## isolated neutral Na–In atom pair, lowest state found, E(AB) − E(A) − E(B)
scalar-relativistic Hartree-Fock results
remark: not checked against measurements
pair interaction energy at an interatomic distance of 0.5 Å: 1055.1 eV
pair interaction energy at an interatomic distance of 0.6 Å: 600.4 eV
pair interaction energy at an interatomic distance of 0.7 Å: 365.6 eV
pair interaction energy at an interatomic distance of 0.8 Å: 235.7 eV
pair interaction energy at an interatomic distance of 0.9 Å: 154.4 eV
pair interaction energy at an interatomic distance of 1 Å: 99.04 eV

## amorphous Si3N4 bearing 4.3 NH2 groups and 4.3 NH groups per square nanometer, surface N atom (bonded to 2 H and Si, and to Hf of the adsorbate; 0.1 Å above the adsorbate-free surface's top heavy atom) beside intact adsorbed HfCl4, at a coverage of 0.86/nm²
r2SCAN on r2SCAN+rVV10 geometries results
remark: one small patch, and a learned potential made the glass; the surface is metastable, as it has a lower form
ground-state QTAIM charge of N: -1.62 e
final-state Bader charge of N, including the core-hole charge: -1.48 e

## interstitial H near the Si0.75Ge0.25/Si(001) interface, with the Si0.75Ge0.25 pseudomorphic, Δz = 6.8 Å into Si from interface 1, 2 Si bonded in the +1 state, 1 Si in the -1 state
DFT-HSE06 results
remark: one site in one model; shallow levels aren't counted
energetically favoured charge state with EF at the top of the Si0.75Ge0.25 valence band: 1 e
thermodynamically stable charge state at EF = E_CBM in Si0.75Ge0.25: -1 e

## 4H-SiC/SiO2 heterostructure formed on the polar faces (model no. 4), Si vacancy (charge -3; spin moment 1 μB; 3.9 Å into the 4H-SiC from the interface at the C face (000-1) of 4H-SiC; nearest its centre are C at 2.0 Å, C at 2.1 Å and C at 2.1 Å) in a stack
PBEsol on HSE06 geometries results
remark: atoms' shifts narrowly missed their lab check; one small model of the interface
initial-state contribution to the defect-induced C 1s binding-energy shift of an atom 2.0 Å from the defect's center: -2.37 eV
defect-induced ΔEB(C 1s) (initial state, one atom 2.1 Å from the defect center, 3rd highest of 3 distinct values there): -2.56 eV
defect-induced initial-state C 1s binding-energy shift for one atom 2.1 Å from the defect center (2nd highest value among 3 site types at that distance): -2.50 eV
initial-state ΔBE(C 1s) due to the defect (single atom, highest ΔBE of 3 site types 2.1 Å from defect center): -1.42 eV
defect-induced initial-state Si 2p binding-energy shift averaged over 5 atoms 3.0 Å from the defect center (lower-valued of 2 site types at that distance): -1.46 eV
initial-state ΔBE(Si 2p) due to the defect (single atom, higher ΔBE of 2 site types 3.0 Å from defect center): -1.41 eV

## the second transition state in the aqueous cleavage of the Si-O bond of SiF3-OSi(OH)2F (a cluster model of SiO2) by acid hydrolysis with H3O⁺, 3 further explicit waters, etchant at 1 mol/L, associative path; at this point: 2 H transfers
ωB97M-V/SMD//B3LYP-D4 results
Wiberg bond order (WBO) of the silicon–oxygen bond to the leaving group: 0.66
intrinsic atomic orbital (IAO) charge on the Si center: 2.05 e
leaving O atom charge (IAO): -1.02 e

## wurtzite AlN with Lu on 16.7% of the cation sites, (0001) film at -3% biaxial strain, one quasi-random Al40Lu8N48 cell
r2SCAN+rVV10 results
remark: this method missed its lab check
thickness-extensional coupling factor squared, k_t²: 3.9 %

## CaPtGa (Pnma), structure optimized with r2SCAN, axes chosen so that c > a > b
LAK results
G/A (ballistic) across (001): 0.384 ×10¹⁵ S/m²
G/A (ballistic) across (100): 0.484 ×10¹⁵ S/m²
G/A (ballistic) across (010): 0.621 ×10¹⁵ S/m²
G/A (ballistic) across (110): 0.615 ×10¹⁵ S/m²
G/A (ballistic) across (101): 0.460 ×10¹⁵ S/m²
G/A (ballistic) across (011): 0.568 ×10¹⁵ S/m²

## gas-phase reaction CF2CCHC(CF2)OH → CF2CCHC(CF2)O + H
a collision-limit estimate on CCSD(T)//PBE0-D3(BJ) with Lindemann falloff results
remark: not checked against measurements
upper bound on the rate constant as log10(k/s⁻¹), 300 °C, 100 Pa N2: -14.7

## AlN(10-10), with one NH2 on each top Al and one H on each top N, reaction N-H* + N-AlMe2* → (N)2AlMe* + CH4 (later ligand exchange; following N-H* + AlMe3 → N-AlMe2* + CH4; the grafted Al is bonded to one N and one NH2 of the surface), 0.93 nm² cell
transition-state theory on ωB97M-V//r2SCAN+rVV10 results
remark: r2SCAN+rVV10 missed its lab check on barriers; a higher saddle may lie on the way; a lower path may exist
decadic logarithm of the kinetic constant for passing over the barrier, k in s⁻¹, at 100 °C: -8.6
decadic logarithm of the kinetic constant for passing over the barrier, k in s⁻¹, at 200 °C: -4.1
decadic logarithm of the kinetic constant for passing over the barrier, k in s⁻¹, at 300 °C: -1.1
decadic logarithm of the kinetic constant for passing over the barrier, k in s⁻¹, at 400 °C: 1.0

## InGaZnO4 (P2/m), N incorporated on the O sublattice, Ga and Zn ordered in rows, charge +4, C1 symmetry, local vibrational mode: the 2nd highest of 3 found about its light atoms, an asymmetric O-N-O stretch
HSE06 at r2SCAN's lattice results
remark: its lab check passed, but had no case like this; further local modes may be missing
wave number within the harmonic approximation: 1033 cm-1

## an O vacancy near the interface of monoclinic HfO2(001) on amorphous SiO2, 0.5 Å into the monoclinic HfO2 from interface 2, at a site bonded to 2 Hf + 1 Si
DFT-HSE06 results
remark: one site in one model; includes a wider rearrangement of the stack; this method missed its lab check
defect level (+1/0) above EV of a-SiO2: 3.95 eV
(+1/0) charge transition level below the CBM of amorphous SiO2: 3.52 eV

## a 5-layer stack of WS2 in AbA CaC AbA BaB AbA stacking, sites lettered from the bottom, anions in capitals
r2SCAN+rVV10 results
remark: not checked against measurements
mean electrostatic potential at the atomic positions in layer 5 referenced to that in layer 4 (bottom layer counted first): -6.9 mV
interlayer electron transfer from layer 4 up to layer 5: 0.07 ×10¹² cm⁻²

## a-Ga-Zn-O (cation ratio Ga:Zn = 5:1), Zn atom (bonded to 5 O at 1.95 to 2.18 Å), defect-free, melt-quenched sample 1
DFT-r2SCAN results
remark: such values missed their lab check; a learned potential made the glass
⁶⁷Zn C_Q: 21.2 MHz
EFG asymmetry parameter η: 0.49

## monoclinic P21/c HfO2 with 9.38% cation-site Be doping and 4.69% of O sites vacant for charge compensation, zero stress, one Hf29Be3O61 special quasirandom structure (SQS)
r2SCAN+rVV10 results
remark: not checked against measurements
B_VRH: 183 GPa
G_VRH: 89 GPa

## gas-phase reaction Ba(dmap)2 → Ba(dmap) + dmap, dmap: 1-dimethylamino-2-propoxo
ωB97M(2)//PBE0-D3(BJ) results
remark: not checked against measurements
reaction enthalpy for bond cleavage at 298 K: 431.5 kJ mol⁻¹

## ScAl7N8 (Cm), Y incorporated on the Sc sublattice, ordered alloy
DFT-r2SCAN results
nearest-neighbour Y–N distance, charge state +1: 2.13 angstrom
Y dopant offset from the lattice site at q = +1: 0.13 angstrom